Computed values

| formula | symmetry | case | theory | calculated band gap [eV] |
|---|---|---|---|---|
| F8GaNb | #38 | cell parameters taken from InNbF8 | TASK | 4.70 |